{"formula": "amorphous InGaZnO₄", "case": "Zn atom (neighbours O at 1.91, 1.99, 2.04 and 2.13 Å; nearest metal Ga at 2.91 Å; 2.12 Å from the defect) at an O vacancy (charge +2; the missing O was bonded to 2 In and 2 Zn; nearest metals Zn at 2.1 Å, In at 2.3 Å, In at 2.4 Å, Zn at 2.6 Å and Ga at 3.2 Å)", "xc": "LAK ΔSCF on r2SCAN geometries", "remark": "not checked against measurements; a learned potential made the glass; without the cell's charged background, about 0.2 eV higher per unit of positive charge", "core-level Zn 2p binding-energy shift (relative to its element's mean in the defect-free film) [eV]": 0.61}